First-principles data

| crystal | functional | remark | result |
|---|---|---|---|
| distorted antiperovskite Ca3AsN(110) on trigonal ZrSe2(0001) | r²SCAN+rVV10 | - | work of separation 0.817 J/m²; shortest distance across 2.87 Å; interface dipole -2.88 eV |
| orthorhombic AuSn4(001) on hexagonal La(0001) | r²SCAN+rVV10 | - | work of separation 3.54 J/m²; shortest distance across 3.17 Å; contact potential 1.02 eV |
| P-6m2 NbN(10-10) on P6/mmm TiB2(10-11) | r²SCAN+rVV10 | - | work of separation 2.64 J/m²; shortest distance across 1.51 Å; contact potential 0.901 eV |
| rhombohedral ZrCl2(0001) on orthorhombic Ag2SO4(001) | r²SCAN+rVV10 | - | work of separation 0.343 J/m²; shortest distance across 3.07 Å; interface dipole -0.550 eV |
| orthorhombic Y3Ge4(001) on orthorhombic perovskite BaTiO3(010) | r²SCAN+rVV10 | this method failed a lab check: work of separation | work of separation 1.71 J/m² |
| cubic TaC(100) on tetragonal Nb5Te4(110) | r²SCAN+rVV10 | - | work of separation 0.917 J/m²; shortest distance across 2.16 Å; contact potential -0.129 eV |
| orthorhombic AlTaO4(010) on tetragonal SnO2(110) | r²SCAN+rVV10 | - | work of separation 1.01 J/m²; shortest distance across 1.95 Å; interface dipole 0.816 eV |
| 3C-Ag(100) on B1 KF(100) | r²SCAN+rVV10 | this method failed a lab check: work of separation | work of separation 0.318 J/m² |
| rutile-type RuO2(100) on B1 MgO(100), lattice match 2 | r²SCAN+rVV10 | this method failed a lab check: work of separation | work of separation 1.03 J/m² |
| P6322 BaAl2O4(0001) on P-4m2 HgCdTe2(100) [zincblende (110)] | r²SCAN+rVV10 | - | work of separation 0.569 J/m²; shortest distance across 2.31 Å; interface dipole -0.641 eV |
| cubic NbRuSb(100) on orthorhombic SiSe2(010) | r²SCAN+rVV10 | - | work of separation 1.68 J/m²; shortest distance across 2.25 Å; interface dipole -0.668 eV |
| Au(001) on TeO2(101) (paratellurite structure) | r²SCAN+rVV10 | this method failed a lab check: a work of adhesion's change between two substrates | work of separation 0.600 J/m²; work of adhesion (at most twice the metal's surface energy) 0.602 J/m²; contact angle 125 degrees |
| tetragonal TiAlN2(001) [rock salt (100)] on orthorhombic BaSiN2(010) | r²SCAN+rVV10 | this method failed a lab check: work of separation | work of separation 0.621 J/m² |
| hexagonal Al5C3N(0001) on cuprite Cu2O(111) | r²SCAN+rVV10 | - | work of separation 1.53 J/m²; shortest distance across 1.86 Å; interface dipole -0.656 eV |
| tetragonal TaP(101) on hexagonal WSe2(0001) | r²SCAN+rVV10 | this method failed a lab check: work of separation | work of separation 0.474 J/m² |
| m-LaVO4(010) on B1 LuN(100) | r²SCAN+rVV10 | - | work of separation 1.28 J/m²; shortest distance across 1.92 Å; interface dipole 1.08 eV |
| Fm-3m Cs2PtCl6(100) on I4/mmm Ca4Sb2O(001) | r²SCAN+rVV10 | - | work of separation 0.177 J/m²; shortest distance across 3.03 Å; interface dipole -0.475 eV |
| hexagonal BaNiO3(10-10) on trigonal SrMg2Sb2(10-11), lattice match 2 | r²SCAN+rVV10 | - | work of separation 1.04 J/m²; shortest distance across 2.04 Å; interface dipole -1.30 eV |
| tetragonal CuInS2(110) on cubic perovskite KMgH3(110) | r²SCAN+rVV10 | - | work of separation 1.09 J/m²; shortest distance across 1.93 Å; interface dipole 0.997 eV |
| cubic BaSnO3(100) on cubic Si(110), lattice match 2 | r²SCAN+rVV10 | - | work of separation 2.68 J/m²; shortest distance across 1.66 Å; interface dipole -1.01 eV |
| Pa-3 MgSe2(100) on Pnma BiCuS2(001) | r²SCAN+rVV10 | - | work of separation 0.419 J/m²; shortest distance across 2.40 Å; interface dipole -0.285 eV |
| tetragonal Bi2OS2(001) on kesterite-type Cu2ZnSnS4(100) | r²SCAN+rVV10 | - | work of separation 0.345 J/m² |
| R-3m Sb(0001) on P4/nmm SnO(001) | r²SCAN+rVV10 | this method failed a lab check: work of separation | work of separation 0.339 J/m² |
| tetragonal InGaSb2(112) [zincblende (110)] on 2H delafossite AgAlO2(10-10) | r²SCAN+rVV10 | - | work of separation 0.807 J/m²; shortest distance across 1.89 Å; interface dipole 0.241 eV |
| trigonal MgBr2(0001) on cubic Ge(111) | r²SCAN+rVV10 | - | work of separation 0.311 J/m²; shortest distance across 3.76 Å; interface dipole -0.326 eV |
| orthorhombic Cu3Sn(021) on D03-ordered Fe3Al(110) | r²SCAN+rVV10 | - | work of separation 3.09 J/m²; shortest distance across 2.38 Å; contact potential -0.351 eV |
| Pm-3m Ti3AlN(100) on Fm-3m TaN(100) | r²SCAN+rVV10 | - | work of separation 3.09 J/m²; shortest distance across 2.01 Å; contact potential 0.684 eV |
| rhombohedral B6P(10-11) on cubic CoCr2O4(110) | r²SCAN+rVV10 | - | work of separation 1.93 J/m²; shortest distance across 1.41 Å; interface dipole 0.816 eV |
| face-centered cubic Pt(111) on tetragonal PdHg(110), lattice match 2 | r²SCAN+rVV10 | - | work of separation 2.92 J/m²; shortest distance across 2.62 Å; contact potential 1.22 eV |
| I4/mmm ZrAl3(001) on I4/mmm Ba2ZrS4(001) | r²SCAN+rVV10 | this method failed a lab check: work of separation | work of separation 1.05 J/m² |
| fcc Cu(100) on sulvanite-type Cu3VSe4(100) | r²SCAN+rVV10 | this method failed a lab check: work of separation | work of separation 1.09 J/m² |
| trigonal CdAs2O6(10-10) on 4H-CdBr2(0001) [4H polytype] | r²SCAN+rVV10 | - | work of separation 0.227 J/m²; shortest distance across 3.24 Å; interface dipole 0.166 eV |